DFT results

Q: What does GGA-PBEsol give for the N interstitial in the (131) twin boundary of TiSi2 with the C54 structure (one solute atom per 0.73 nm², with a the shortest axis and c the longest) (remark: not checked against measurements)?
A: The effect of solute on work of separation, per solute atom, Rice-Wang (positive = cohesion-enhancing, negative = embrittling), ground-state solute site on either fracture surface is -1.04 eV.

Q: What does r²SCAN give for interstitial C at the Σ5 (310)[001] symmetric tilt grain boundary in θ-CuAl2 (one solute atom per 0.91 nm²) (remark: not checked against measurements)?
A: The change in ideal work of separation per segregant atom, Rice-Wang thermodynamic model, segregant remaining at its as-fractured site (negative if embrittling) is -0.35 eV, the areal change in separation energy caused by the solute, with no solute rearrangement to other sites on the fracture surface is -0.06 J/m2 and the interstitial-solute surface segregation energy, bulk CuAl2 reference, as-cleaved solute position (negative for favorable segregation) is -0.64 eV.

Task: estimate the GGA-PBEsol result for carbon at the (11-21)[1-100] symmetric tilt grain boundary in hcp ruthenium (one solute atom per 0.84 nm²) (remark: only its sign in r2SCAN was checked against measurements).
Answer: effect of solute on work of separation, per solute atom, Rice-Wang (positive = cohesion-enhancing, negative = embrittling), ground-state solute site on either fracture surface -1.34 eV

Q: What does RPBE give for Mn_Al at the Σ3 (111)[1-10] STGB in CsCl-type RuAl (one solute atom per 0.62 nm²) (remark: not checked against measurements; the fracture surfaces are metastable)?
A: The effect of solute on work of separation, per solute atom, Rice-Wang (positive = cohesion-enhancing, negative = embrittling), ground-state solute site on either fracture surface is -0.06 eV.

Task: estimate the GGA-PBEsol result for Ta at the Σ13 (510)[001] symmetric tilt grain boundary in bcc Mo (one solute atom per 0.76 nm²) (remark: only its sign in r2SCAN was checked against measurements).
Answer: change in ideal work of separation per segregant atom, Rice-Wang thermodynamic model, segregant remaining at its as-fractured site (negative if embrittling) 0.59 eV

Q: What does r²SCAN give for S substituting for Co at the coincidence interface of CoAl(110) with Si-terminated 3C-SiC(111) (one solute atom per 0.90 nm², matched at 8:11 surface cells, rotated by 12.4°, SiC strained by 3.1% and -3.3%) (remark: this method missed its lab check; an idealized interface, with no sites tried inside the SiC; the host has moments that may be an artifact; the interface was relaxed in a higher electronic state; includes a transfer of charge that parted faces wouldn't have)?
A: The change in Griffith work of interfacial separation per solute atom (Rice-Wang, negative if embrittling), solute on the SiC fracture surface is -1.73 eV and the change in Griffith work of interfacial separation due to the solute, per unit area, solute on the SiC free surface after cleavage is -0.31 J/m2.

Q: What does RPBE give for N at the coincidence interface of Cu(111) with Ru(0001) (one solute atom per 0.72 nm², matched at 13:12 surface cells, rotated by 16.1°, Ru strained by -2.7% and -2.7%) (remark: the same calculation in r2SCAN missed its lab check; an idealized interface, with no sites tried inside the Ru; the conductor would break within itself first)?
A: The Rice-Wang ΔW_sep per solute, solute retained on the cleaved Ru surface (< 0 embrittling) is -1.29 eV.

Task: estimate the GGA-PBEsol result for Cu substituting for W at the coincidence interface of tetragonal WSi2(110) with Ti-terminated TiN(111) (one solute atom per 0.71 nm², matched at 4:9 surface cells, rotated by 0.2°, TiN strained by 1.2% and 0.4%) (remark: the same calculation in r2SCAN missed its lab check; an idealized interface, with no sites tried inside the TiN; the conductor would break within itself first).
Answer: change in Griffith work of interfacial separation per solute atom (Rice-Wang, negative if embrittling), solute on the TiN fracture surface 0.75 eV

Q: What does r²SCAN give for interstitial F segregated to the tetragonal MoSi2(110)/TiN(111) interface with N termination of the TiN (one solute atom per 0.71 nm², matched at 4:9 surface cells, rotated by 0.1°, TiN strained by 0.9% and 0.6%) (remark: this method missed its lab check; an idealized interface, with no sites tried inside the TiN; the fracture surfaces are metastable)?
A: The change in Griffith work of interfacial separation per solute atom (Rice-Wang, negative if embrittling), solute on the TiN fracture surface is -1.02 eV and the change in Griffith work of interfacial separation due to the solute, per unit area, solute on the TiN free surface after cleavage is -0.23 J/m2.

Task: estimate the r²SCAN result for the N interstitial at the coincidence-lattice interface between Al3Sc(111) and Ti-terminated TiN(111) (one solute atom per 0.87 nm², matched at 1:4 surface cells, rotated by 0°, TiN strained by -3.4% and -3.4%) (remark: this method missed its lab check; an idealized interface, with no sites tried inside the TiN; the conductor would break within itself first).
Answer: change in Griffith work of interfacial separation per solute atom (Rice-Wang, negative if embrittling), solute on the Al3Sc fracture surface 0.34 eV and change in Griffith work of interfacial separation due to the solute, per unit area, solute on the Al3Sc free surface after cleavage 0.06 J/m2

Task: estimate the RPBE result for N solute at the Σ5(310)[001] STGB in fcc Rh (one solute atom per 0.91 nm²) (remark: only its sign in r2SCAN was checked against measurements).
Answer: effect of solute on work of separation, per solute atom, Rice-Wang (positive = cohesion-enhancing, negative = embrittling), ground-state solute site on either fracture surface -1.16 eV

Task: estimate the RPBE result for H at the Al(111)/TiN(111) coincidence interface with Ti-terminated TiN (one solute atom per 0.90 nm², matched at 13:12 surface cells, rotated by 16.1°, TiN strained by -1.7% and -1.7%) (remark: the same calculation in r2SCAN missed its lab check; an idealized interface, with no sites tried inside the TiN; the fracture surfaces are metastable; the conductor would break within itself first).
Answer: change in Griffith work of interfacial separation per solute atom (Rice-Wang, negative if embrittling), solute on the TiN fracture surface -1.37 eV

Q: What does GGA-PBEsol give for Si substituting for Ni at the Σ5 (210)[001] symmetric tilt grain boundary in CsCl-type NiAl (one solute atom per 0.73 nm²) (remark: not checked against measurements)?
A: The effect of solute on work of separation, per solute atom, Rice-Wang (positive = cohesion-enhancing, negative = embrittling), ground-state solute site on either fracture surface is -1.03 eV.

Q: What does GGA-PBEsol give for Ru at the Σ11 (113)[1-10] symmetric tilt grain boundary of fcc Cu (one solute atom per 0.85 nm²) (remark: only its sign in r2SCAN was checked against measurements)?
A: The effect of solute on work of separation, per solute atom, Rice-Wang (positive = cohesion-enhancing, negative = embrittling), ground-state solute site on either fracture surface is 0.03 eV.

Task: estimate the rev-vdW-DF2 result for interstitial C at the coincidence interface of Si-terminated CoSi2(111) with two sheets of graphene (one solute atom per 1.10 nm², matched at 3:7 surface cells, rotated by 10.9°, graphene strained by 0.1% and 0.1%) (remark: the same calculation in r2SCAN missed its lab check; an idealized interface, with no sites tried inside the graphene).
Answer: W_sep(with solute) − W_sep(clean) per solute atom (Rice-Wang, solute on the graphene fracture surface) 4.53 eV

Task: estimate the r²SCAN result for Cl on the Mo site at the (103)[010] symmetric tilt grain boundary in C11b MoSi2 (one solute atom per 0.99 nm²) (remark: not checked against measurements).
Answer: effect of solute on work of separation, per solute atom, Rice-Wang (positive = cohesion-enhancing, negative = embrittling), ground-state solute site on either fracture surface -6.10 eV, change in work of separation per area, solute in the most favourable surface site on either side of the fracture -0.99 J/m2 and free-surface segregation energy ΔE_seg^FS in MoSi2, relative to the solute on a substitutional bulk site, for the most stable site on either fracture surface (negative = segregation favored) -7.06 eV